First-principles data

DFT-r2SCAN run on GaAl3N2P2 (space group Pm, #6), +4.5% axial strain along [001] at fixed cross-section finished: energy relative to the unstrained cell = 20.30 meV/atom, uniaxial stress, positive in tension = 9.518 GPa
PET-OMAD-S (machine-learned potential) run on CsAuSe3 (space group C2/c, #15), [001], [010] shear strain component = +3.6% finished: energy relative to the unstrained cell = 0.571 meV/atom, shear stress = 0.169 GPa